Computed values

formula & symmetry & case & expt. & method & result \\
\hline
Hf$_3$ZrSi$_4$ & Pm, monoclinic & - & - & DFT-r2SCAN & density 8.985 g/cm³; mean distance to the nearest neighbour 2.581 Å; lattice constant a 5.244 Å; lattice constant b 3.777 Å; lattice constant c 6.896 Å; β of the conventional cell 90.12 ° \\
W2S3Se & P21/m & - & - & r²SCAN+D3(BJ) & density 8.052 g/cm³; mean distance to the nearest neighbour 2.424 Å; lattice constant a 5.539 Å; lattice constant b 3.201 Å; lattice constant c 12.63 Å; β of the conventional cell 90.41 ° \\
GeInSb$_3$Te$_7$ & P3m1, trigonal & - & - & rev-vdW-DF2 & density 6.384 g/cm³; mean distance to the nearest neighbour 3.007 Å; lattice constant a 4.299 Å; lattice constant c 23.50 Å; mean distance from the In site to its 6 nearest neighbours 3.031 Å \\
MgCoTi2O6 & R3 & - & - & DFT-PBE & density 4.365 g/cm³; mean distance to the nearest neighbour 1.916 Å; lattice constant a 5.089 Å; lattice constant c 13.99 Å; mean distance from the Co site to its 6 nearest neighbours 2.110 Å \\
PtZrGe & F$\bar{4}$3m, cubic & - & - & DFT (LDA) & density 10.56 g/cm³; mean distance to the nearest neighbour 2.636 Å; lattice constant a 6.088 Å; mean distance from the Zr site to its 4 nearest neighbours 2.636 Å \\
LiSr2ReO6 & P4/mmm & P4/mmm order with 67% unlike pairs & - & DFT-r2SCAN & density 6.325 g/cm³; mean distance to the nearest neighbour 2.067 Å \\
ScGaSi2O7 & C2 & - & - & DFT-PBEsol & density 3.923 g/cm³; mean distance to the nearest neighbour 1.706 Å; lattice constant a 6.331 Å; lattice constant b 8.307 Å; lattice constant c 4.654 Å; β of the conventional cell 102.0 ° \\
Zn$_4$Pd$_2$AuPt & Pmmm, orthorhombic & - & - & DFT-PBEsol & density 12.68 g/cm³; mean distance to the nearest neighbour 2.651 Å; lattice constant a 3.545 Å; lattice constant b 5.650 Å; lattice constant c 5.666 Å; mean distance from the Pd site to its 12 nearest neighbours 2.710 Å \\
NbZrPb$_2$O$_6$ & P4/mmm, tetragonal & - & - & DFT-PBEsol & density 8.415 g/cm³; mean distance to the nearest neighbour 2.198 Å; lattice constant a 4.093 Å; lattice constant c 8.179 Å; mean distance from the Nb site to its 6 nearest neighbours 2.027 Å \\
δ-WN & P$\bar{6}$m2, hexagonal & - & density = 15940 kg/m³ (hexagonal), a = 2.893, c = 2.826 Å (delta, hexagonal) & DFT-PBE & density 15.83 g/cm³; mean distance to the nearest neighbour 2.205 Å; lattice constant a 2.867 Å; lattice constant c 2.914 Å; shortest distance from W to another atom 2.205 Å \\
Ta2NbN3 & P-3m1 & - & - & DFT-PBEsol & density 12.97 g/cm³; mean distance to the nearest neighbour 2.214 Å; lattice constant a 2.896 Å; lattice constant c 17.52 Å \\
AlZnRe$_2$ & P4/mmm, tetragonal & - & - & DFT-PBEsol & density 13.54 g/cm³; mean distance to the nearest neighbour 2.648 Å; lattice constant a 2.648 Å; lattice constant c 8.130 Å; mean distance from the Re site to its 12 nearest neighbours 2.725 Å \\
laurite (RuS$_2$) & - & ε$_{biax}$ = -0.75% in the (001) plane & unstrained RuS2 (laurite, Pa-3): density = 6.211 g/cm³ (calculated from X-ray cell) & DFT-r2SCAN & density 6.229 g/cm³; mean distance to the nearest neighbour 2.229 Å; shortest distance from S to its first shell of neighbours 2.172 Å; longest distance from S to its first shell of neighbours 2.358 Å; strain normal to the (001) plane 0.215 % \\
NiAs-type MgTe & P63/mmc & - & MgTe (wurtzite, P63mc): density = 3.86 g/cm³ (calculated (X-ray) density) & DFT-PBE & density 4.729 g/cm³; mean distance to the nearest neighbour 2.988 Å; lattice constant a 4.234 Å; lattice constant c 6.872 Å; shortest distance from Mg to another atom 2.988 Å \\
WMoSe$_4$ & P$\bar{6}$m2, hexagonal & - & - & PBE+D3(BJ) & density 8.320 g/cm³; mean distance to the nearest neighbour 2.532 Å; lattice constant a 3.280 Å; lattice constant c 12.76 Å; mean distance from the Mo site to its 6 nearest neighbours 2.528 Å \\
Ag2In & P63/mmc & - & - & DFT-PBE & density 9.286 g/cm³; mean distance to the nearest neighbour 2.834 Å; lattice constant a 4.830 Å; lattice constant c 5.851 Å; mean distance from the Ag site to its first shell of neighbours 3.070 Å \\
wurtzite GaN & - & - & density = 6.085 g/cm³ (wurtzite), a = 3.189, c = 5.185 Å (hexagonal) & DFT-PBE & density 5.909 g/cm³; mean distance to the nearest neighbour 1.968 Å; lattice constant a 3.219 Å; lattice constant c 5.245 Å; mean distance from the Ga site to its 4 nearest neighbours 1.970 Å \\
Na$_4$Br$_3$Cl & Pm$\bar{3}$m, cubic & ε$_{biax}$ = +1% in the (001) plane & - & DFT-r2SCAN & density 2.990 g/cm³; mean distance to the nearest neighbour 2.916 Å; shortest distance from Cl to its first shell of neighbours 2.916 Å; longest distance from Cl to its first shell of neighbours 2.956 Å; strain normal to the (001) plane -0.358 % \\
WC$_2$SiO$_8$ & Pm, monoclinic & - & - & DFT-r2SCAN & density 4.758 g/cm³; mean distance to the nearest neighbour 1.474 Å; lattice constant a 5.238 Å; lattice constant b 2.508 Å; lattice constant c 9.727 Å; β of the conventional cell 96.27 ° \\
CsNaCl2 & Cmcm & - & - & DFT-PBEsol & density 3.145 g/cm³; mean distance to the nearest neighbour 2.902 Å; lattice constant a 4.280 Å; lattice constant b 20.06 Å; lattice constant c 5.578 Å; mean distance from the Na site to its 5 nearest neighbours 2.745 Å \\
SnMgO$_2$ & P4/nmm, tetragonal & - & - & DFT-r2SCAN & density 4.870 g/cm³; mean distance to the nearest neighbour 2.048 Å; lattice constant a 3.869 Å; lattice constant c 7.971 Å \\
ZrSi$_3$O$_8$ & C2/m, monoclinic & - & - & DFT-PBEsol & density 4.682 g/cm³; mean distance to the nearest neighbour 1.809 Å; lattice constant a 8.556 Å; lattice constant b 5.774 Å; lattice constant c 4.362 Å; β of the conventional cell 92.73 ° \\
MgHg2SnO5 & P3m1 & - & - & r²SCAN+D3(BJ) & density 8.480 g/cm³; mean distance to the nearest neighbour 2.172 Å; lattice constant a 3.240 Å; lattice constant c 13.45 Å; mean distance from the Mg site to its 6 nearest neighbours 2.172 Å \\
In & I4$_1$/amd, tetragonal & - & In (face-centred tetragonal, I4/mmm): density = 7.3 g/cm³ (293 K) & DFT-PBEsol & density 7.181 g/cm³; mean distance to the nearest neighbour 3.039 Å; lattice constant a 5.880 Å; lattice constant c 3.071 Å; mean distance from the In site to its 6 nearest neighbours 3.050 Å \\